First-principles data

At the HSE06 level, ordered Sc$_{0.25}$Al$_{0.75}$N (Amm2, #38) (temperature: 300) shows a lattice thermal conductivity along c at 300 K by the Boltzmann equation in HSE06 of 72.89 W/(m K).
According to HSE06, KVO$_2$(SeO$_4$)·H$_2$O (P2$_1$/c, #14) (temperature: 300) has a lattice thermal conductivity along c at 300 K by the Boltzmann equation in HSE06 of 1.43 W/(m K).
At the HSE06 level, MgB$_2$O$_4$ (Pbcn, #60) (temperature: 300) shows a lattice thermal conductivity along c at 300 K by the Boltzmann equation in HSE06 of 4.25 W/(m K).
According to HSE06, Y$_3$ScO$_6$ (Ia-3, #206) (temperature: 300) has a lattice thermal conductivity along c at 300 K by the Boltzmann equation in HSE06 of 8.35 W/(m K).
According to HSE06, Cd$_4$BeTe$_5$ (I-4, #82) (temperature: 300) has a lattice thermal conductivity along c at 300 K by the Boltzmann equation in HSE06 of 3.95 W/(m K).
According to HSE06, CuCdAlTe$_3$ (Cc, #9) (temperature: 300) has a lattice thermal conductivity along c at 300 K by the Boltzmann equation in HSE06 of 4.33 W/(m K).
According to HSE06, CuCd$_2$GaS$_4$ (I-4, #82) (temperature: 300) has a lattice thermal conductivity along c at 300 K by the Boltzmann equation in HSE06 of 6.07 W/(m K).
At the HSE06 level, Sr$_2$OsH$_6$ (Fm-3m, #225) (temperature: 300) shows a lattice thermal conductivity along c at 300 K by the Boltzmann equation in HSE06 of 12.74 W/(m K).
According to HSE06, Ge3P4 (P-43m) (temperature: 300) has a lattice thermal conductivity along c at 300 K by the Boltzmann equation in HSE06 of 24.74 W/(m K).
According to HSE06, Cd$_3$Ti$_2$O$_7$ (Cmc2$_1$, #36) (temperature: 300) has a lattice thermal conductivity along c at 300 K by the Boltzmann equation in HSE06 of 2.51 W/(m K).
At the HSE06 level, CuHg$_2$GaS$_4$ (I-42m, #121) (temperature: 300) shows a lattice thermal conductivity along c at 300 K by the Boltzmann equation in HSE06 of 1.18 W/(m K).
At the HSE06 level, K$_2$LiAlAs$_2$ (Ibam, #72) (temperature: 300) shows a lattice thermal conductivity along c at 300 K by the Boltzmann equation in HSE06 of 4.32 W/(m K).
According to HSE06, cristobalite-type BAsO4 (I-4) (temperature: 300) has a lattice thermal conductivity along c at 300 K by the Boltzmann equation in HSE06 of 33.91 W/(m K).
According to HSE06, BaMg2(PO4)2 (R-3) (temperature: 300) has a lattice thermal conductivity along c at 300 K by the Boltzmann equation in HSE06 of 1.74 W/(m K).
According to HSE06, CuCd2AlTe4 (I-4) (temperature: 300) has a lattice thermal conductivity along c at 300 K by the Boltzmann equation in HSE06 of 4.46 W/(m K).
According to HSE06, Al2Sn4O11 (P-1) (temperature: 300) has a lattice thermal conductivity along c at 300 K by the Boltzmann equation in HSE06 of 12.61 W/(m K).